compound; symmetry; theory; Wannier-Mott exciton binding energy [eV]; Wannier-Mott exciton radius [Å]
WIn6O12; R-3; the Wannier-Mott model (on r2SCAN's masses and permittivity); 0.145; 10.3
IrSbS; Pca21; the Wannier-Mott model (on r2SCAN's masses and permittivity); 0.062; 8.1